Calculated properties

- reaction Sc(MeCp)3(g) + SiH3CH3(g) → ScSi(s) + 3 cyclo[C(CH2)CHCHCHCH](g) + 5/2 H2(g) + CH4(g): ωB97M-V with measured sublimation enthalpies and rev-vdW-DF2's formation energy of the solid (remark: this method missed its lab check) change in enthalpy on reaction, ΔH, at 298 K 5.18 eV